Simulation summary

## Rb2MgZnAu2Te4 in C222
MACE-MPA-0 (machine-learned potential) results
volume: 35 Å³ per atom

## strontium palladium selenide SrPdSe2 in Cmcm
DFT (r2SCAN) results
volume: 26 Å³ per atom

## silicon ditelluride in C2/c
HSE06+D3(BJ) results
volume: 31 Å³ per atom

## molybdenum(IV) bromide in C2/m
r2SCAN+rVV10 results
volume: 27 Å³ per atom

## strontium gold bismuth selenide SrAuBiSe3 in P2_1/m
DFT (r2SCAN) results
volume: 27 Å³ per atom

## intermetallic ScPdSn in P-62m
DFT (PBEsol) results
volume: 19 Å³ per atom

## intermetallic Au2In2SnBi in Cm
DFT (r2SCAN) results
volume: 26 Å³ per atom

## Ga4Ta3NbO16 in C2
MACE-MPA-0 (machine-learned potential) results
volume: 11 Å³ per atom